Computed values

Calculations on the recoil ejection of Hf from the surface of adsorbate-free monoclinic HfO$_{2}$(-111) (recoil of an Hf lying 0.91 Å below the topmost atom (6 Hf-O bonds to the surface) at 25° to the outward normal, random open azimuth, 1.31 nm² supercell at 0 K) with DFT (r2SCAN) yield a mean length of its Hf-O bonds to the surface (before the kick) of 2.13 Å, a Bader charge of the kicked Hf (before the kick) of 2.60 e and a mean Bader charge of the O bonded to it (before the kick) of -1.30 e.